{"compound": "(0 0 1)-oriented α-cristobalite SiO₂ surface", "space_group": "P4₁2₁2", "system": "8.8-Å-thick slab", "method": "HSE06@PBE", "conduction band minimum below the vacuum level [eV]": 3.92, "observed": "SiO2 (amorphous): electron affinity 0.9 eV (298 K)"}